formula & symmetry & theory & energy relative to the rocksalt structure [meV/atom] \\
\hline
SrO & No. 194 & rigid-ion Morse (force field) & 152.3 \\